Q: What does transition-state theory on r2SCAN+rVV10 with PBEsol's prefactor give for an Rh self-adatom at a close-packed step on Rh(100) (remark: this method missed its lab check on barriers; the program warned about an electronic state; the slab's magnetism may be an artefact)?
A: The hop frequency per pathway along the bottom of the step at 25 °C is 0.62 s⁻¹, the hop frequency per pathway along the bottom of the step at 100 °C is 240 s⁻¹, the hop frequency per pathway along the bottom of the step at 250 °C is 220000 s⁻¹ and the hop frequency per pathway along the bottom of the step at 400 °C is 9.5e+06 s⁻¹.

Task: estimate the transition-state theory on PBEsol result for a single Cu adatom at a B step (with a triangular microfacet), with Co in every second site of its edge, of Cu(111) (remark: the same calculation in r2SCAN+rVV10 missed its lab check on barriers; the added element's arrangement is assumed).
Answer: hop frequency per pathway along the bottom of the step at 25 °C 720000 s⁻¹, hop frequency per pathway along the bottom of the step at 100 °C 1.5e+07 s⁻¹, hop frequency per pathway along the bottom of the step at 250 °C 4.5e+08 s⁻¹ and hop frequency per pathway along the bottom of the step at 400 °C 3e+09 s⁻¹

Task: estimate the transition-state theory on r2SCAN+rVV10 result for a single Ir adatom at an A-type step on Ir(111) with Cu in every other edge site (remark: this method missed its lab check on barriers; the added element's arrangement is assumed).
Answer: hop frequency per pathway along the bottom of the step at 25 °C 1.6e-11 s⁻¹, hop frequency per pathway along the bottom of the step at 100 °C 8e-07 s⁻¹, hop frequency per pathway along the bottom of the step at 250 °C 0.18 s⁻¹ and hop frequency per pathway along the bottom of the step at 400 °C 170 s⁻¹